Simulation summary

Within HSE06 hybrid DFT, NaInAs [C2/m, monoclinic] is found to have a mean bond length at the Na site for 4-fold coordination of 3.078 Å.